{"formula": "Hf3CN2", "sg": "I4/mmm", "case": "(110) surface, 6.9 Å film", "xc": "r²SCAN", "surface energy [J/m²]": 1.72}
{"formula": "NiCuAl", "sg": "I4mm", "case": "(100) surface, 7.3 Å film", "xc": "GGA-PBEsol", "surface energy [J/m²]": 2.15}